Q: What does r²SCAN give for NaLiCdO2 [P3m1]?
A: The CBM effective mass is 0.31 m_0.

Q: What does r²SCAN give for rhombohedral BaTiO3 [R3m]?
A: The ε_∞ is 5.25, the frequency of the softest optical mode at the Brillouin-zone center is 170 1/cm, the maximum phonon frequency ω_max at Γ (with NAC) is 708 1/cm and the average frequency of the IR-active modes is 224 1/cm.
In the lab, BaTiO3 (P4mm) shows an electronic permittivity of 5.4.

Task: estimate the r²SCAN result for TlLaSe4 [P4/nbm].
Answer: E_f -1.12 eV per atom

Q: What does r²SCAN give for MgPdSb [P63mc]?
A: The density ρ is 6.75 g/cm3, the decomposition energy (negative if stable) is 61 meV atom⁻¹, the cohesive energy E_c is 3.39 eV per atom and the DOS(E_F) is 0.41 per eV per atom.